Calculated properties

| Formula | Symmetry | System | Theory | Remark | Result | expt. |
|---|---|---|---|---|---|---|
| CoAg | P3m1 | - | GGA-PBEsol | - | a 2.681 Å; lattice constant c 8.793 Å; ρ$_{calc}$ 10.12 g/cc; average nearest-neighbor distance 2.524 Å; shortest Ag–neighbor distance in the first coordination shell 2.681 Å; longest Ag bond length in the first coordination shell 2.931 Å | - |
| rhombohedral InGaSSe | R3m | uniaxial [11$\bar{2}$0] strain of -3% | r2SCAN+D3(BJ) | - | mean transverse strain ε$_{trans}$ 0.745 % | - |
| rhombohedral In$_{2}$AlGaO$_{6}$ (indium aluminum gallium oxide) | R3 | biaxial ε$_{∥}$ = -1%, (0001) plane | HSE06@PBE | - | calculated minimum direct energy gap 3.891 eV | - |
| hexagonal Ga$_{3}$B$_{3}$N$_{5}$P | P$\bar{6}$m2 | - | DFT-LDA | doubtful: it includes the strain energy of another functional's geometry | formation energy from the elements -0.04 eV per atom | - |
| trigonal Bi$_{2}$Sb$_{4}$Te$_{9}$ | P$\bar{3}$m1 | biaxial ε$_{∥}$ = -4.5%, (0001) plane | PET-MAD-S 1.6+D3(BJ) (machine-learned potential) | - | cell volume per atom 31.9 Å3/atom | - |
| orthorhombic Cu$_{2}$Nb$_{3}$S$_{6}$Te | Amm2 | - | PET-OMAD-S (machine-learned potential) | without LO-TO splitting | ω$_{max}$(Γ) 454 cm^-1 | - |
| Li4Rh2HgPb | R3m | - | GGA-PBEsol | - | D(E) averaged from about 0.2 eV below to about 0.2 eV above E$_{F}$ 0.354 states/eV per atom | - |
| Ti8CN3 | C222 | at 4 GPa | GGA-PBEsol | - | cell volume per atom 12.3 Å3/atom | - |
| Na2In2S3 | C2/m | +1.6% biaxial strain in the (010) plane | PET-MAD-S 1.6 (machine-learned potential) | - | cell volume per atom 25.1 Å3/atom | - |
| Mg2ZnO3 | I4/mmm | -0.8% uniaxial strain along [100] | DFT-LDA | without LO-TO splitting | ω$_{max}$(Γ) 572 cm^-1 | - |
| orthorhombic AuScF$_{4}$ (gold scandium fluoride) | Cmmm | - | MACE-MPA-0+D3(BJ) (machine-learned potential) | - | cell volume per atom 17.3 Å3/atom | - |
| rhombohedral Li$_{2}$FeNi$_{3}$O$_{8}$ (lithium iron nickel oxide) | R$\bar{3}$m | uniaxial [0001] strain of -1.5% | GGA-PBEsol | doubtful | mean transverse strain ε$_{trans}$ 0.419 % | - |
| orthorhombic CaCdAsI | Pmm2 | - | GGA-PBEsol | - | B$_{0}$ 24 GPa | - |
| Ta3Mn3Sb2 | Pmm2 | - | GGA-PBE | - | a 5.076 Å; lattice constant b 5.208 Å; lattice constant c 5.044 Å; ρ$_{calc}$ 11.85 g/cc; average nearest-neighbor distance 2.603 Å; shortest Sb–neighbor distance in the first coordination shell 2.766 Å | - |
| double perovskite Cs$_{2}$NaYCl$_{6}$ | - | - | GGA-PBE | - | calculated E$_{g}$ 5.11 eV | - |
| MgGeO3 | Cm | +1% uniaxial strain along [100] | r²SCAN | doubtful: the result may have an error that comes from the set-up or the analysis | longest O bond length in the first coordination shell 2.167 Å | - |
| ErMnBC | P41 | - | GGA-PBE | - | formation energy from the elements -0.22 eV per atom | - |
| c-BAs | - | - | revPBE | - | calculated E$_{g}$ 1.23 eV | band gap 1.82 eV (zincblende) |
| triclinic K$_{2}$Li$_{8}$TaNbO$_{10}$ | P1 | biaxial ε$_{∥}$ = +1.6%, (010) plane | DFT-LDA | - | calculated E$_{g}$ 4.15 eV | - |
| B6P | R-3m | - | GGA-PBE | doubtful | directionally averaged hole effective mass (harmonic mean) 0.715 mₑ | - |
| rhombohedral Li$_{2}$TaNbO$_{6}$ (lithium tantalum niobium oxide) | R3 | biaxial ε$_{∥}$ = -1.5%, (11$\bar{2}$0) plane | vdW-DF-cx | - | electron effective mass 1.01 mₑ | - |
| orthorhombic ordered Cu$_{3}$Sn$_{0.5}$Si$_{0.5}$ | Pmm2 | uniaxial [010] strain of +1.2% | PET-OMAD-S (machine-learned potential) | - | cell volume per atom 12.7 Å3/atom | - |
| monoclinic SrNiSi$_{2}$O$_{6}$ | C2/c | - | GGA-PBE | doubtful | electron effective mass 2.71 mₑ | - |
| hexagonal Cs$_{4}$SnPI$_{3}$ | P$\bar{6}$m2 | uniaxial [0001] strain of +1.5% | GGA-PBE | - | uniaxial tensile stress (negative in compression) 0.662 GPa | - |
| orthorhombic PtMnO$_{4}$ (platinum manganese oxide) | Cmmm | - | GGA-PBE | - | cell volume per atom 10.3 Å3/atom | - |
| hexagonal TiMoGe (titanium molybdenum germanide) | P$\bar{6}$2m | - | PET-OMat-S (machine-learned potential) | - | formation energy from the elements -0.42 eV per atom | - |
| tetragonal LuMn$_{4}$Al$_{8}$ intermetallic | I4/mmm | under 2 GPa | GGA-PBEsol | - | cell volume per atom 14.0 Å3/atom | - |
| orthorhombic CoPdGa intermetallic | Pnma | - | GGA-PBE | - | formation energy from the elements -0.26 eV per atom | - |
| orthorhombic ordered Cs$_{0.75}$Rb$_{0.25}$Cl | Cmmm | - | GGA-PBE | without LO-TO splitting | ω$_{max}$(Γ) 140 cm^-1 | - |
| orthorhombic PbSnSSe | Pmm2 | - | GGA-PBEsol | doubtful | cell volume per atom 26.0 Å3/atom | - |
| hexagonal CrN (chromium nitride) | P6$_{3}$/mmc | - | GGA-PBEsol | - | D(E) averaged from about 0.2 eV below to about 0.2 eV above E$_{F}$ 0.709 states/eV per atom | - |
| La2ScFeO6 | R-3 | - | PBEsol+U | - | total magnetic moment per atom 0.50 Bohr magnetons per atom | - |